First-principles data

According to r2SCAN, RhSc$_2$B$_6$ [Pbam, #55] has a shear modulus of 182 GPa, a Young's modulus of 428 GPa, a Poisson ratio of 0.18, a density of 4.98 g/cm³, a hydrostatic bulk modulus of 220 GPa and a universal anisotropy index of 0.13.

At the r²SCAN+rVV10 level, C$_{17}$H$_{17}$BrO$_5$ [P2$_1$, #4] shows an electron density of states mass of 4.4 m_e, an effective density of conduction states at 300 K of 2.3e+20 per cm³, a distance to the next conduction band of 0.00 eV, a hole mass of 34 m_e, a hole density of states mass of 18 m_e and an effective density of valence states at 300 K of 1.9e+21 per cm³.